{"compound": "bare (111)-oriented copper surface", "system": "C atom (bonded to H, 2 C and In; one of 3 alike) of intact adsorbed InCp, adsorption density 1.14 nm⁻²", "method": "r²SCAN ΔSCF on r²SCAN+rVV10 geometries", "remark": "not checked against measurements", "initial-state part of the C 1s shift (relative to C bonded to H, 2 C and In in gaseous InCp, after adding the adsorbate-free surface's work function) [eV]": 1.39}
{"compound": "Ru(0001) with 1 ML of H in fcc sites", "system": "C atom (bonded to N and 3 C; one of 2 alike) of intact adsorbed SiH2(NHtBu)2, adsorption density 0.63 nm⁻²", "method": "r²SCAN ΔSCF on r²SCAN+rVV10 geometries", "remark": "not checked against measurements; at best metastable, as a reacted form is lower", "initial-state part of the C 1s shift (relative to C bonded to N and 3 C in gaseous SiH2(NHtBu)2, after adding the adsorbate-free surface's work function) [eV]": 1.01}
{"compound": "hydroxyl-terminated α-Al2O3(0001) at a bridging OH coverage of 15.3 nm⁻²", "system": "C atom (in C4FeO4; bonded to O and Fe; C-O 1.15 Å, C-Fe 1.75 Å; one of 2 alike) of the adsorbed product of the step Fe(CO)5 → Fe(CO)4* + CO, adsorption density 0.73 nm⁻²", "method": "r²SCAN ΔSCF on r²SCAN+rVV10 geometries", "remark": "not checked against measurements; the product may have lower forms", "initial-state part of the C 1s shift (relative to C bonded to O and Fe in gaseous Fe(CO)5, a mean over 5 such atoms) [eV]": -1.67}
{"compound": "bare Cu2O(111)", "system": "C atom (in C11H19O2; bonded to H and 2 C) of reacted 2,2,6,6-tetramethyl-3,5-heptanedione (enol) (split into C11H19O2 (on Cu) and H (on O)), coverage 0.81 per nm²", "method": "r²SCAN ΔSCF on r²SCAN+rVV10 geometries", "remark": "not checked against measurements; another termination may be more stable; the surface is metastable, as it has a lower form; includes a rearrangement of the slab; other products may be lower", "initial-state part of the C 1s shift (relative to C bonded to H and 2 C in gaseous Hthd) [eV]": 1.01}